Simulation summary

Within ωB97X-D3(BJ), the transition state of the gas-phase reaction MoOF4 + SiCl(OSiH3)3 → MoOClF3 + SiF(OSiH3)3 (singlet path; second reactant: a molecular model of a chloride; surface modeled: silica) is found to have a length of the Mo-F bond being cleaved of 2.11 Å, a MBO(Mo–F) for the breaking bond of 0.33, a length of the Si-Cl bond being cleaved of 2.29 Å, a MBO(Si–Cl) for the breaking bond of 0.60, an interatomic distance R(Mo-Cl) of the incipient bond of 2.46 Å and a Mayer bond order (MBO) of the Mo–Cl bond being formed of 0.70.
Within TASK, interstitial H near the interface of pseudomorphic Si on Si0.75Ge0.25(001) (8.2 Å into the Si0.75Ge0.25 from interface 1, bonded to 2 Si at charge +1, bonded to 1 Si at charge -1) (remark: one site in one model; the same calculation in HSE06 missed its lab check) is found to have a spacing of the (q/q−1) and (q+1/q) charge transition levels, U_eff = ε(q/q−1) − ε(q+1/q), at q = 0 of -0.35 eV.
Within B2GP-PLYP-D3(BJ)//ωB97X-D3(BJ), gaseous LuF3 (name: lutetium trifluoride) (remark: not checked against measurements) is found to have a vertical ionization potential of 13.67 eV, an adiabatic ionization energy of 12.70 eV, a vertical EA of 0.95 eV, an EA (adiabatic) of 1.22 eV and an anion vertical electron detachment energy (VEDE) of 1.41 eV.
Within ωB97M-V//PBE0-D3(BJ) in PySCF, the gas-phase reaction CH3N(CH3)CH2CHNCH3 → CH3NCHCH2 + N(CH3)2 (remark: not checked against measurements) is found to have a 298 K enthalpy of reaction of 279.0 kJ/mol.